DFT results

a free-standing (101) film of 6 cation layers cut from tetragonal (P42/nmc) HfO2, indexed on a 3.6 × 3.6 × 5.2 Å cell, bare, doped with 2 Lu for Hf and 1 O vacancy per 45 Å² cell, dopants in the second cation layer | r2SCAN+rVV10 (remark: not checked against measurements; the doped film is only metastable) | solution energy (taking up bixbyite Lu2O3 and giving off monoclinic HfO2): -0.569 eV per Lu | Δ(E_vac,near − E_vac,far) on doping (faces near to and far from the dopants): -1.02 eV